Computed values

When the O-site F dopant in amorphous InGaZnO (In/Ga/Zn = 1/2/1) (total charge +1, fluoride configuration, first shell of F: 3 Zn at 2.00, 2.03 and 2.11 Å) is calculated with DFT-r2SCAN (remark: a learned potential made the glass), the wavenumber of the highest harmonic normal mode of the defect in a frozen host is 363 cm^-1 and the Bader charge of that F is -0.79 e. We ran DFT-r2SCAN on F on O's site in amorphous Ga-Zn oxide (Ga:Zn = 5:1) (charge +1, as a fluoride ion, with F bonded to Ga at 1.92 Å, Ga at 1.95 Å) (remark: a learned potential made the glass) and found that its wavenumber of the highest harmonic normal mode of the defect in a frozen host is 438 cm^-1 and its Bader charge of that F is -0.78 e.